Computed values

Within r2SCAN meta-GGA, chalcopyrite silver indium selenide is found to have a median energy of optical excitations of 4.173 eV.
CaSiF6 [R-3] was studied in r2SCAN meta-GGA, where its median energy of optical excitations equals 18.25 eV.
Within mBJ, BiCs6SbSe6 [R3m] is found to have a median energy of optical excitations of 6.101 eV.
HfO3 [Cmcm] (+1% biaxial strain in the (010) plane) was studied in TPSS, where its median energy of optical excitations equals 9.485 eV.
4H-ZnS [P63mc] (+1% biaxial strain in the (11-20) plane) was studied in G0W0+BSE, where its median energy of optical excitations equals 6.133 eV.
Within r²SCAN+rVV10, Mg2Ge5ZnO8 [P4mm] (at 1.5 gigapascals) is found to have a median energy of optical excitations of 5.594 eV.
Within r2SCAN meta-GGA, ZrHfSi2C4 [P3m1] (+1.5% (0001) biaxial strain) is found to have a median energy of optical excitations of 4.435 eV, a strain energy of 5.876 meV per atom and a direction-averaged in-plane stress σip (positive for tension) of 4.698 GPa.
Within revTPSS, GaCsSe2 [Immm] (at 8 gigapascals) is found to have a median energy of optical excitations of 5.880 eV.
Within vdW-DF-cx, AlCu2BS4 [C2] is found to have a median energy of optical excitations of 5.735 eV.
Sb2STe2 [P2/m] (+2% strain along the [010] axis, no transverse cell relaxation) was studied in HLE17, where its median energy of optical excitations equals 2.058 eV.
BiCu2SbS2F4 [Amm2] was studied in DFT (PBEsol), where its median energy of optical excitations equals 4.915 eV.
WV2O8 [P1] was studied in rMGGAC, where its median energy of optical excitations equals 5.495 eV.
Within DFT (PBEsol), chalcopyrite copper aluminum disulfide (+2% (110) biaxial strain) is found to have a median energy of optical excitations of 5.864 eV, a strain energy of 6.871 meV per atom and a direction-averaged in-plane stress σip (positive for tension) of 3.100 GPa.
HfSiC2 [R3m] (+2.25% [0001] uniaxial strain) was studied in mTASK, where its median energy of optical excitations equals 5.829 eV.
Within DFT-LDA, chalcopyrite AgGaSe2 [I-42d] is found to have a median energy of optical excitations of 3.585 eV.
Within r2SCAN meta-GGA, Sr2AgCuS2F2 [P-4m2] is found to have a median energy of optical excitations of 6.526 eV.
Within mBJ, PdGeS [Pca21] (+1.5% (010) biaxial strain) is found to have a median energy of optical excitations of 2.292 eV.
TiCa2GeO6 [I4/m] was studied in MS2, where its median energy of optical excitations equals 7.922 eV.
MgP2O6 (magnesium metaphosphate) [C2/m] was studied in r2SCAN meta-GGA, where its median energy of optical excitations equals 13.22 eV.
MoSr3O6 [C2/m] (at 20 gigapascals) was studied in PBEsol+U, where its median energy of optical excitations equals 7.948 eV.
Within SOGGA11, SNF [P-421c] is found to have a median energy of optical excitations of 8.288 eV.
Within r2SCAN meta-GGA, TiRb2ClBr5 [I4mm] (with the lattice vectors of Rb2ZrClBr5) is found to have a median energy of optical excitations of 6.147 eV.
Within r2SCAN meta-GGA, NaBrF2 [R-3m] (-1.2% biaxial strain in the (0001) plane) is found to have a median energy of optical excitations of 8.594 eV, a strain energy of 1.052 meV per atom and a direction-averaged in-plane stress σip (positive for tension) of -0.551 GPa.
YInS3 [Cmc21] was studied in rev-vdW-DF2, where its median energy of optical excitations equals 5.157 eV.
HfK2Br5I [I4mm] (with the lattice vectors of Tl2HfBr5I) was studied in r²SCAN+rVV10, where its median energy of optical excitations equals 7.893 eV.
Within TASK, MoW3O12 [I4mm] (-2.4% [100] uniaxial strain) is found to have a median energy of optical excitations of 5.713 eV.
Bi2TeO6 [Aea2] was studied in r2SCAN meta-GGA, where its median energy of optical excitations equals 7.386 eV.
Within HLE17, chalcopyrite cadmium germanium phosphide [I-42d] ((110)-plane biaxial strain: +2.4%, cell clamped out of plane) is found to have a median energy of optical excitations of 3.925 eV.
CoTaSi [F-43m] was studied in HSE12, where its median energy of optical excitations equals 4.185 eV.
ZrSe3 (zirconium triselenide) [P21/m] (+3% (001) biaxial strain) was studied in r²SCAN+D3(BJ), where its median energy of optical excitations equals 4.399 eV, its strain energy equals 15.57 meV per atom and its direction-averaged in-plane stress σip (positive for tension) equals 3.351 GPa.
Within DFT (PBEsol), LuMg2SbO6 [C2/m] is found to have a median energy of optical excitations of 8.848 eV.
SnCaN2 [P4/nmm] (with the lattice vectors of CaZrN2) was studied in r2SCAN meta-GGA, where its median energy of optical excitations equals 5.892 eV.